Computed values

With SevenNet-0 (machine-learned potential), we obtain for BeCd₄S₅ [#82] an elastic stiffness c44 of 26.78 GPa, a ν_VRH of 0.345, a longitudinal sound velocity vl (polycrystalline) of 4.325 km/s, a speed of sound (shear waves, polycrystal) of 2.106 km/s and a ΘD (elastic) of 246.8 K.
With SevenNet-l3i5 (machine-learned potential), we obtain for Fe₂CoPd [#123] an elastic stiffness c44 of 90.79 GPa and a ν_VRH of 0.321.
Calculations on MgTiIrPt [#119] with SevenNet-l3i5 (machine-learned potential) yield an elastic stiffness c44 of 76.42 GPa, a ν_VRH of 0.393, a longitudinal sound velocity vl (polycrystalline) of 4.463 km/s, a speed of sound (shear waves, polycrystal) of 1.875 km/s and a ΘD (elastic) of 254.1 K.
Calculations on Hf₃Ta₄C₇ [#166] with MACE-MPA-0 (machine-learned potential) yield an elastic stiffness c44 of 236.7 GPa and a ν_VRH of 0.232.
With MACE-MPA-0 (machine-learned potential), we obtain for SrCo₂PAs [#107] an elastic stiffness c44 of 31.55 GPa, a ν_VRH of 0.313, a longitudinal sound velocity vl (polycrystalline) of 4.772 km/s, a speed of sound (shear waves, polycrystal) of 2.491 km/s and a ΘD (elastic) of 319.6 K.
Calculations on Ba₃Ru₂O₈ [#166] with CHGNet 0.3.0 (machine-learned potential) yield an elastic stiffness c44 of 14.06 GPa, a highest Γ-point phonon frequency of the simulation cell of 788.2 cm⁻¹, a ν_VRH of 0.385, a longitudinal sound velocity vl (polycrystalline) of 3.527 km/s, a speed of sound (shear waves, polycrystal) of 1.526 km/s and a ΘD (elastic) of 197.3 K.
Calculations on ilmenite-type zinc metagermanate with rigid-ion Morse (force field) yield an elastic stiffness c44 of 56.96 GPa, a ν_VRH of 0.300, a longitudinal sound velocity vl (polycrystalline) of 6.985 km/s, a speed of sound (shear waves, polycrystal) of 3.731 km/s and a ΘD (elastic) of 581.3 K.
Calculations on Sr₂MgRhO₆ [#87] with DFT-PBEsol (remark: not the ground state; doubtful) yield an elastic stiffness c44 of 3.83 GPa and a ν_VRH of 0.407.
Calculations on BaVRuO₆ [#149] with CHGNet 0.3.0 (machine-learned potential) (remark: not the ground state) yield an elastic stiffness c44 of 24.51 GPa, a ν_VRH of 0.347, a longitudinal sound velocity vl (polycrystalline) of 4.647 km/s, a speed of sound (shear waves, polycrystal) of 2.248 km/s and a ΘD (elastic) of 306.1 K.
With PET-OMat-S (machine-learned potential), we obtain for MgScZr [#107] an elastic stiffness c44 of 45.49 GPa, a ν_VRH of 0.277, a longitudinal sound velocity vl (polycrystalline) of 4.898 km/s, a speed of sound (shear waves, polycrystal) of 2.719 km/s and a ΘD (elastic) of 315.1 K.
Calculations on HfCoPt₂ [#139] with PET-OMat-S (machine-learned potential) yield an elastic stiffness c44 of 103.7 GPa, a ν_VRH of 0.320, a longitudinal sound velocity vl (polycrystalline) of 4.303 km/s, a speed of sound (shear waves, polycrystal) of 2.215 km/s and a ΘD (elastic) of 296.4 K.
Calculations on YZrHCl [#160] with PET-MAD-S 1.6 (machine-learned potential) yield an elastic stiffness c44 of 37.23 GPa, a ν_VRH of 0.263, a longitudinal sound velocity vl (polycrystalline) of 4.983 km/s, a speed of sound (shear waves, polycrystal) of 2.825 km/s and a ΘD (elastic) of 347.6 K.